Calculated properties

At the r2SCAN level, Mg₄SrBa₅ (P4/mmm, #123) shows a lattice constant a of 4.389 Å and a lattice constant c of 23.93 Å.

According to LDA, the (112̄0) corundum-type gallium oxide surface (t_film = 10.0 Å) has an electron affinity of 5.9 eV. As measured, Ga2O3 (C2/m) has an electron affinity of 4 eV.

According to HISS, a two-dimensional structure of CdI2-type vanadium(II) bromide (4-layer stack) (remark: not the ground state) has a calculated band gap of 5.0 eV.

At the HSE06 level, NbK₂FrO₄ (I4̄2m, #121) shows a lattice constant a of 6.558 Å, a lattice constant c of 8.303 Å, a density of 4.261 g/cm³, a mean distance to the nearest neighbour of 2.230 Å and a mean distance from K to its 4 nearest neighbours of 2.658 Å.

At the LDA level, Si substituting for In (site 2 of 2) in KInBr3 (P-3) (1 in 8) (remark: doubtful: the moment doesn't fit the electron count, so bands are partly filled on this k-mesh) shows a calculated widest gap near the Fermi level of 1.530 eV and a calculated gap between filled and empty levels of 0.000 eV.

According to r2SCAN, Ba2SiSSe3 (P21/m) has a calculated widest gap near the Fermi level of 2.924 eV and a calculated gap between filled and empty levels of 2.924 eV.

At the PBEsol level, Ca3Au2AgIn3 (P-62m) shows a lowest optical phonon at the zone centre (negative if imaginary) of 66.00 cm⁻¹.

According to LDA, RhAl3 (P42/mnm) has a density of states within about 0.4 eV of the Fermi level of 0.226 states/eV per atom.